Calculated properties

Ca2Pd3Sb (P63/mmc) was studied in AM05, where its mean density of states in a window of roughly ±0.4 eV centred on E_F equals 0.490 states/eV per atom.
Within TM, the (001) surface of YZr2N3 (I4/mmm) (7.0 Å film) is found to have a mean density of states in a window of roughly ±0.2 eV centred on E_F of 0.237 states/eV per atom.
A neutral Se-site vacancy (VSe) (next to 3 Hg and 1 Zn) in ZnHg2Se3 (P3m1) (24-atom cell) was studied in HSE06 hybrid DFT, where its calculated widest DOS gap near the Fermi level E_F equals 0.729 eV and its calculated occupied-unoccupied gap equals 0.729 eV.
Within DFT (PBEsol), Ni5Pt6Mo (Immm) is found to have a calculated energy gap of 0.00 eV.
the CoCaSi(100) surface (P4/nmm) (17.4 Å film) was studied in DFT-LDA, where its calculated energy gap equals 0.00 eV.
Within r2SCAN meta-GGA, a Ga atom occupying an Al lattice site (GaAl) in Al2BeSiN4 (I-42m) (1 in 16) is found to have a unit-cell parameter a of 4.223 angstrom, a c-axis lattice parameter of 8.456 angstrom, a mean dopant–neighbour distance over the 4 closest atoms of 1.919 angstrom and an atomic volume change ΔΩ/Ω_0 of 0.266 %.
Within DFT (PBEsol), neutral antisite Ir on the Ti sublattice (IrTi) in Al3IrTi (Pm-3m) (30-atom cell) is found to have a mean density of states in a window of roughly ±0.4 eV centred on E_F of 0.685 states/eV per atom, a spin polarization near the Fermi level of 0.80 %, a total spin magnetic moment of the cell of 0.297 μ_B and a largest on-site spin moment of 0.158 μ_B.
the Sn2Cu2La3(100) surface (Immm) (10.9 Å film) was studied in r2SCAN+D3(BJ)-ATM, where its workfunction equals 3.46 eV.
Within DFT (PBEsol), the Na5HCl4(11-20) surface (R-3m) (7.8 Å film) is found to have an electron affinity (EA) of 1.75 eV.
The (110) surface of Ta2NbWC4 (P4mm) (4.4 Å film) was studied in r2SCAN+SOC, where its mean density of states in a window of roughly ±0.2 eV centred on E_F equals 0.396 states/eV per atom.
The (100) surface of K2TlPO4 (Imm2) (8.5 Å film) was studied in r2SCAN meta-GGA, where its electron affinity (EA) equals 2.72 eV.
The (11-20) surface of Ta2VC2 (R-3m) (7.7 Å film) was studied in r2SCAN+SOC, where its workfunction equals 3.56 eV.
A neutral N vacancy (site 2 of 2) in Zr5C2N3 (I4/mmm) (50-atom cell) was studied in BEEF-vdW, where its mean density of states in a window of roughly ±0.4 eV centred on E_F equals 0.293 states/eV per atom.
NbHfCS (P-6m2) was studied in r2SCAN+SOC, where its mean density of states in a window of roughly ±0.4 eV centred on E_F equals 0.333 states/eV per atom.
Within SevenNet-0 (machine-learned potential), Y8O3N (C222) is found to have an enthalpy of formation of -1.76 eV/atom.
Within PET-OMat-S (machine-learned potential), Y substituting for La (13-fold site) in La6CoTe2 (P31m) (1 in 18) is found to have an energy of substitution of 0.30 eV.